First-principles data

zinc-blende GeSi (F-43m), Mg on Ge's site, ordered model, charge -2, no free-carrier scattering, 1e20 defects/cm³; r2SCAN + T-matrix and Boltzmann transport (remark: this method missed its lab check on dopants that give free carriers; the change in the bonds probably reaches beyond the atoms calculated; the real, disordered material conducts heat much less well); mean phonon-defect scattering rate from the force-constant change alone (0.5 THz): 0.027 ns⁻¹; mean phonon-defect scattering rate from the force-constant change alone (1 THz): 0.47 ns⁻¹; mean phonon-defect scattering rate from the force-constant change alone (1.5 THz): 3.2 ns⁻¹; mean phonon-defect scattering rate from the force-constant change alone (2 THz): 39 ns⁻¹; mean phonon-defect scattering rate from the force-constant change alone (3 THz): 120 ns⁻¹; mean phonon-defect scattering rate from the force-constant change alone (4 THz): 76 ns⁻¹